First-principles data

Task: estimate the rev-vdW-DF2//r²SCAN+rVV10 result for isopropoxodimethylaluminium adsorbed on native-oxide model for ruthenium consisting of a disordered RuO₂ layer on Ru(0001) with 3.8 OH per square nanometre (surface cell area 1.57 nm²) (remark: not checked against measurements; a lower, reacted state exists; its electronic state is in doubt; one patch of a glass that a learned potential made; the adsorbed molecule has a nearly broken bond; the reference surface relaxed to a lower form).
Answer: molecular adsorption energy (negative if bound) -2.70 eV